Computed values

compound	system	theory	remark	vertical emission energy if radiative (electron capture at charge +2) [eV]	vertical photoionization energy (electron release from charge +1) [eV]	vertical emission energy if radiative (hole capture at charge +1) [eV]	vertical photoionization energy (hole release from charge +2) [eV]
Si	Cd interstitial (Cd_{i}), net spin 0 μB at charge +2 and 1 μB at charge +1	DD-r²SCAN	one charge is never the lowest (negative U); such values missed their lab check	0.60	0.62	0.53	0.55